Calculated properties

hexagonal AlMgCa [#189], (10-10) surface plane, 6.8 Å thick film by r2SCAN meta-GGA => mean NN distance 2.961 angstrom, z_max − z_min of the slab's atomic positions 5.337 angstrom, shortest interatomic distance 2.859 angstrom
hexagonal SnCo₃Nb₂ [#194], (10-10) surface plane, 12.9 Å thick film by r2SCAN meta-GGA => mean NN distance 2.415 angstrom, z_max − z_min of the slab's atomic positions 11.63 angstrom, shortest interatomic distance 2.107 angstrom
monoclinic MoW₂NbS₈ [#6], ultrathin sheet, thickness 1 layer by r²SCAN+D3(BJ) => mean NN distance 2.409 angstrom, height difference Δz between the highest and lowest atoms 3.124 angstrom, a 3.222 angstrom, cell length b 11.19 angstrom
rhombohedral CuNiSrSi [#160], (11-20) surface plane, 4.0 Å thick film by r2SCAN meta-GGA => mean NN distance 2.429 angstrom, z_max − z_min of the slab's atomic positions 2.227 angstrom, shortest interatomic distance 2.198 angstrom
tetragonal NiCo₃Fe₃ [#107], (110) surface plane, 3.5 Å thick film by r2SCAN meta-GGA => mean NN distance 2.424 angstrom, z_max − z_min of the slab's atomic positions 1.961 angstrom, shortest interatomic distance 2.358 angstrom
tetragonal NiIr₂Fe [#119], (100) surface plane, 5.5 Å thick film by DFT (PBEsol) => mean NN distance 2.522 angstrom, z_max − z_min of the slab's atomic positions 3.652 angstrom, shortest interatomic distance 2.500 angstrom
cubic Ti₆CSb₂ [#225], (101) surface plane, 9.6 Å thick film by DFT (PBEsol) => mean NN distance 2.255 angstrom, z_max − z_min of the slab's atomic positions 7.561 angstrom, shortest interatomic distance 2.031 angstrom
CaAg2Zn2 [I4/mmm], (100) surface, 4.2 Å film by r2SCAN meta-GGA => mean NN distance 2.681 angstrom, z_max − z_min of the slab's atomic positions 2.440 angstrom, shortest interatomic distance 2.512 angstrom
tetragonal NiCaAsN [#129], (100) surface plane, 7.3 Å thick film by r2SCAN meta-GGA => mean NN distance 2.045 angstrom, z_max − z_min of the slab's atomic positions 5.848 angstrom, shortest interatomic distance 1.761 angstrom
monoclinic MoZrSe₄ [#8], ultrathin sheet, N = 2 layers by r²SCAN+D3(BJ) => mean NN distance 2.586 angstrom, height difference Δz between the highest and lowest atoms 9.882 angstrom, average layer-to-layer distance 6.440 angstrom
Ag4SnSb [P4/mmm], (101) surface, 13.6 Å film by DFT (PBEsol) => mean NN distance 2.790 angstrom, z_max − z_min of the slab's atomic positions 11.76 angstrom, shortest interatomic distance 2.733 angstrom
tetragonal Al₂FeSc [#123], (110) surface plane, 4.1 Å thick film by r2SCAN meta-GGA => mean NN distance 2.651 angstrom, z_max − z_min of the slab's atomic positions 2.561 angstrom, shortest interatomic distance 2.545 angstrom
orthorhombic MoNbTaP₃ [#38], (010) surface plane, 8.1 Å thick film by r2SCAN meta-GGA => mean NN distance 2.471 angstrom, z_max − z_min of the slab's atomic positions 7.189 angstrom, shortest interatomic distance 2.380 angstrom
Y2Pt4InAl [P-3m1], (10-10) surface, 11.5 Å film by r2SCAN meta-GGA => mean NN distance 2.678 angstrom, z_max − z_min of the slab's atomic positions 10.09 angstrom, shortest interatomic distance 2.556 angstrom
monoclinic Sn₃TiS₃Se₅ [#6], ultrathin sheet, N = 2 layers by HSE06+D3 => mean NN distance 2.552 angstrom, height difference Δz between the highest and lowest atoms 9.407 angstrom, average layer-to-layer distance 6.248 angstrom
tetragonal InZnAgTi [#99], (110) surface plane, 4.2 Å thick film by r2SCAN meta-GGA => mean NN distance 2.723 angstrom, z_max − z_min of the slab's atomic positions 2.489 angstrom, shortest interatomic distance 2.650 angstrom
tetragonal AlRh₂Ta [#123], (110) surface plane, 4.1 Å thick film by r2SCAN meta-GGA => mean NN distance 2.616 angstrom, z_max − z_min of the slab's atomic positions 2.165 angstrom, shortest interatomic distance 2.612 angstrom
bcc Au, (311) surface plane, 3.4 Å thick film by r2SCAN meta-GGA => mean NN distance 2.659 angstrom, z_max − z_min of the slab's atomic positions 3.045 angstrom, shortest interatomic distance 2.616 angstrom
orthorhombic AlNi₃ [#59], (001) surface plane, 12.8 Å thick film by r2SCAN meta-GGA => mean NN distance 2.423 angstrom, z_max − z_min of the slab's atomic positions 11.19 angstrom, shortest interatomic distance 2.365 angstrom
tetragonal CuBO₂ [#122], (110) surface plane, 15.2 Å thick film by HSE06 hybrid DFT => mean NN distance 1.609 angstrom, z_max − z_min of the slab's atomic positions 14.61 angstrom, shortest interatomic distance 1.329 angstrom
monoclinic AgCoLa₂ [#11], (010) surface plane, 11.1 Å thick film by r2SCAN meta-GGA => mean NN distance 2.586 angstrom, z_max − z_min of the slab's atomic positions 9.825 angstrom, shortest interatomic distance 2.140 angstrom
ZnAgPtSc, (110)-oriented slab, ≈9 Å thick, Ag → Cd substitution at the outermost Ag sites by DFT (PBEsol) => mean NN distance 2.627 angstrom, height difference Δz between the highest and lowest atoms 8.586 angstrom, substituent–host nearest-neighbor distance in the film 2.752 angstrom
orthorhombic PtSrO₃ [#63], (110) surface plane, 9.2 Å thick film by r2SCAN meta-GGA => mean NN distance 2.056 angstrom, z_max − z_min of the slab's atomic positions 8.398 angstrom, shortest interatomic distance 1.875 angstrom
tetragonal PdIr₄Nb₅ [#123], (110) surface plane, 4.0 Å thick film by r2SCAN meta-GGA => mean NN distance 2.633 angstrom, z_max − z_min of the slab's atomic positions 2.498 angstrom, shortest interatomic distance 2.596 angstrom